According to DFT-LDA, the (100) surface of Ca4Bi2O (space group I4/mmm) (11.8 Å film) (remark: doubtful: it includes the strain energy of another functional's geometry) has a specific surface energy of 1.1 J m⁻².
According to PET-OMAD-S (machine-learned potential), a (100) slab of scandium vanadium silicide ScVSi₂ (space group Pmn2₁, #31) (slab thickness = 5.4 Å) has a specific surface energy of 1.7 J m⁻².
At the PET-OMat-S (machine-learned potential) level, the (0001) surface of Ti (space group P6/mmm) (9.3 Å film) shows a specific surface energy of 1.8 J m⁻². As measured, Ti (P63/mmc) has a mean surface energy of 1.7 J/m².
At the GGA-PBEsol level, a (112̄0) slab of magnesium indium nitride MgIn₂N₂ (space group R3̄m, #166) (slab thickness = 10.0 Å) (remark: doubtful: it includes the strain energy of another functional's geometry) shows a specific surface energy of 1.4 J m⁻².
At the PET-OMAD-S (machine-learned potential) level, a (112̄0) slab of indium gallium aluminum phosphide InGaAl₂P₄ (space group R3m, #160) (slab thickness = 7.9 Å) shows a specific surface energy of 0.9 J m⁻².
According to SevenNet-0 (machine-learned potential), the (010) surface of InAl2AsBi2 (space group Cm) (8.9 Å film) has a specific surface energy of 0.3 J m⁻².
At the PET-MAD-S 1.6 (machine-learned potential) level, a (100) slab of Si₃CGe₂ (space group Imm2, #44) (slab thickness = 3.6 Å) shows a specific surface energy of 1.0 J m⁻².
At the r²SCAN level, a (100) slab of TiSiGe (space group Fdd2, #43) (slab thickness = 6.1 Å) (remark: doubtful: it includes the strain energy of another functional's geometry) shows a specific surface energy of 1.9 J m⁻².
At the GGA-PBEsol level, a (100) slab of vanadium rhenium silicide VReSi₄ (space group C2/m, #12) (slab thickness = 11.5 Å) shows a specific surface energy of 2.7 J m⁻².
According to GGA-PBEsol, a (110) slab of chalcopyrite MgSnP₂ (slab thickness = 8.4 Å) (remark: doubtful: it includes the strain energy of another functional's geometry) has a specific surface energy of 0.8 J m⁻².
At the GGA-PBE level, a (100) slab of sodium manganese phosphide NaMnP (space group P4/nmm, #129) (slab thickness = 9.3 Å) (remark: doubtful: it includes the strain energy of another functional's geometry) shows a specific surface energy of 0.9 J m⁻².
At the GGA-PBE level, a (100) slab of D022 ZrAl₃ (slab thickness = 7.9 Å) shows a specific surface energy of 1.8 J m⁻².